Computed values

InAs (F-43m) with Te on 3.7% of the As sites (6.6×10²⁰ cm⁻³), periodic array of neutral dopants, at the undoped r2SCAN+rVV10 lattice, no spin-orbit coupling by HSE06 on r2SCAN geometries (remark: not checked against measurements) → rigid-band EF − E_CBM of the pure host at equal electron concentration 1.391 eV, rigid-band DOS at EF of the host at the same n-type carrier concentration 3.3e+21 per eV per cm³
clean copper (111) surface, reaction [C6H5S]* + HfCp(NMe2)3 → NMe2* + [C6H5S]Hf(C5H5)(NMe2)2 (HfCp(NMe2)3 = (cyclopentadienyl)tris(dimethylamido)hafnium) at a full inhibitor layer of benzenethiol (bound by PhSH → C6H5S* + ½ H2; 5.4 per nm²), less one molecule per cell,, 1.48 nm² cell, gas at 10 Pa by transition-state theory on rev-vdW-DF2//r2SCAN+rVV10 (remark: not checked against measurements; a higher saddle may lie on the way; a surface atom is drawn up, over an unknown barrier; an inhibitor lifts off the surface, over an unknown barrier; from a constrained structure, not a true saddle; with estimated vibrations) → kB T² d ln k/dT for the reaction from the adsorbed state at 250 °C 1.89 eV, log10 of the forward rate constant from the adsorbed state (s⁻¹) at 250 °C -5.5, log10 kr (reverse reaction, kr in s⁻¹) at 250 °C 12.0, log10 γ (γ = reaction probability per collision) at 250 °C -25.0
non-crystalline In–Ga–Zn oxide with [In]:[Ga]:[Zn] = 5:1:3, O atom (neighbours Ga at 1.82 Å (which has 4 O), Ga at 1.87 Å (3 O), Zn at 2.04 Å (5 O); 3.13 Å from the defect) at an O vacancy (charge 0; the missing O was bonded to 1 Ga and 2 Zn; nearest metals Ga at 1.6 Å, Zn at 1.7 Å, Zn at 1.8 Å, In at 3.0 Å and Ga at 3.4 Å), 1 eV broadening, energy scale calibrated to ZnO's measured peak by r2SCAN with half a core hole (remark: not checked against measurements; a learned potential made the glass) → O K-edge absorption intensity at the top of peak 1 of 3 (as a cross section) 0.35 Mb, σ_peak (O K-edge, 2nd of 3 peaks) 1.37 Mb, O K-edge XAS peak height (absolute cross section, 3rd of 3 peaks) 0.70 Mb
fourth intermediate in the aqueous oxidation of the Ga-As bond of GaCl2(H2O)-AsH2 (a cluster model of GaAs) by Br2, 3 further explicit waters, etchant at 1 mol/L, multistep oxidation; at this point: with the bond whole and a new group other than water on the metal after the oxidant has split by B3LYP-D4/C-PCM → d(Ga–As) for the bond to the leaving group 2.560 Å, new Ga–Br bond length 2.601 Å, angle between the newly formed bond and the leaving-group bond 73 deg
4H-SiC (space group P63mc), Mo on Si's site, 4H polytype, quasi-cubic (k) Si site, charge +2 by HSE06 (partly with r2SCAN force constants) + T-matrix (remark: not checked against measurements; the defect's scattering is probably a little low; a weak resonance can come from the cell's size; from a small supercell, whose images affect the defect strongly) → phonon frequency at the scattering resonance 4.8 THz
bare Mo(110) substrate, ordered monolayer of the thiol C12H10S (R-SH → RS* + ½ H2, R = biphenyl-4-yl), 4.09 molecules per nm², 2 per cell by rev-vdW-DF2 (remark: this kind of calculation missed its lab check; such tilts were far too large) → mean θ_tilt (tail axis to surface normal) 24 deg
unsupported 6-cation-layer (011) slab cleaved from ferroelectric o-HfO2 (Pca21), polar axis c, with 3 H2O taken up on each face and 1 × (H⁺ taken off on the positive face and H⁺ added on the negative face) per 37 Å² cell by PBEsol on r2SCAN+rVV10 geometries (remark: not checked against measurements) → surface formation energy (mean of both faces, relative to the crystal and free H2O at 0 K) -0.24 J m⁻², energy with respect to the bulk monoclinic (P21/c) phase and isolated H2O at 0 K -34.2 meV per cation, E_rel of the parent crystal (reference: bulk monoclinic P21/c) 60.0 meV per cation, reaction energy ΔE_rxn for H2O uptake (per cell, bare-film reference, negative if downhill) -9.658 eV
GeSe2 in the amorphous state, reaction Se-Se + HF → Se-F + H-Se of one molecule with one Se-Se bond, at one 2.31 Å bond picked as typical, with the attacked Se bonded to 1 Se and 1 Ge, and the leaving Se to 1 Se and 1 Ge at an angle of 100° to the bond, with the molecule beside it, before it reacts by r2SCAN+rVV10 (remark: a learned potential made the glass) → distance of the leaving Se from the Se under attack 2.31 Å, distance of the molecule's fluorine atom from the attacked selenium atom 5.13 Å, interatomic distance between the reacting molecule's F and the migrating H 0.95 Å, Se(leaving)–H(transferred) distance 5.04 Å